Q: What does r2SCAN give for rhombohedral Al6PAs5 in R3, #146 (remark: doubtful)?
A: The effective mass of electrons is 0.31 m0.

Task: estimate the r2SCAN+rVV10 result for tetragonal CTe2 (carbon ditelluride) in P42/mnm, #136.
Answer: reciprocal of the direction-averaged inverse hole effective mass 0.483 m0